Simulation summary

rhombohedral indium oxide by DFT (r2SCAN) -> modulus of rigidity 68 GPa, Young modulus 182 GPa; vs measured: In2O3 (phase not stated): Young's modulus 160.03 GPa (film, 298 K, crystallised by plasma bombardment at -800 V bias, on glass, 30 nm indentation depth, nanoindentation)